1. the gas-phase dissociation SeO2Cl⁻ → SeOCl⁻ + O: ωB97M-V//ωB97X-D3(BJ) (remark: not checked against measurements; a ground state's spin is unsure) dissociation energy D_0 4.69 eV
2. 4H-SiC/SiO$_{2}$ heterostructure formed on the polar faces (model no. 2), Si atom (bonded to 1 H at 1.47 Å and 3 C at 1.88 to 1.89 Å; 0.8 Å into the 4H-SiC from the interface at the Si face (0001) of 4H-SiC) in a stack: PBEsol ΔSCF on HSE06 geometries (remark: atoms' shifts narrowly missed their lab check; one small model of the interface; the frozen core made Si's shifts 12% too large in test molecules) Si 2p XPS peak shift toward higher binding energy from the average position inside the 4H-SiC -0.25 eV, Si 2p BE shift excluding final-state screening, referenced to the mean line in the interior of the 4H-SiC -0.47 eV, final-state term of ΔE$_{B}$(Si 2p) relative to the mean line inside the 4H-SiC layer 0.22 eV
3. Si in place of one Al atom 5.5 Å below the Al-terminated γ-TiAl(110) surface, indices of the four-atom cell: rev-vdW-DF2 (remark: this method missed its lab check on pure metals) E$_{sub}$ (Si replacing Al, solid Si and Al as references) -0.38 eV
4. gaseous PHF2, name: difluorophosphine: B2GP-PLYP-D3(BJ)//ωB97X-D3(BJ) vertical ionization energy 10.87 eV
5. [Si(C$_{6}$H$_{5}$O)(OH)$_{3}$](aq), tetrahedral, singlet, ligand bound by 1 phenolic O; ligand, in any protonation state: phenolate: B3LYP-D4/C-PCM with no outer waters bond length r(O-H) at the H bearing the most positive charge 0.969 Å, ZPE 361.5 kJ/mol, CN_Si 4
6. dissociation of adsorbed CH$_{3}$OH into CH$_{2}$OH* and H* on Al-terminated θ-CuAl$_{2}$(001): rev-vdW-DF2 (remark: this method missed its lab check) barrier height from the adsorbed reactant to the transition state 1.59 eV, transition-state energy referenced to the vapour-phase reactant 0.79 eV
7. paired Mg_Al and O_N substituents at the 180° DW on (21$\bar{3}$0) in wz-AlN, IDB* inversion domain boundary, kinks every 2½ unit cells, wall step by motion of these kinks, defect charge 0, positions (0.333, 0.667, 0) and (-0.333, 0.333, 0) in units of the nonpolar parent's lattice vectors, 1 defect per 82 Å² of wall: LDA on r2SCAN+rVV10 geometries (remark: not checked against measurements) domain-wall binding energy of the defect (positive = bound) 0.173 eV, abs(E$_{domain}$ 1 − E$_{domain}$ 2) of the defect 0.000 eV
8. amorphous InGaZnO4 (cooled at 3 K/ps), O atom (bonded to 1 In, 1 Ga and 1 Zn; 2.36 Å from the defect) at an O vacancy holding one H (charge -1; as H on metal; the missing O was bonded to 2 Ga and 1 Zn; nearest metals Ga at 1.6 Å, Zn at 1.7 Å, Ga at 2.1 Å, Ga at 3.1 Å and Zn at 3.5 Å): LAK on r2SCAN geometries (remark: such values missed their lab check; a learned potential made the glass; it may ionize in a larger cell; metals trap two of the electrons, and in HSE06 such forms are almost never as stable as charge +1; the sign means little, as η is near 1) ¹⁷O quadrupolar coupling constant C_Q -4.13 MHz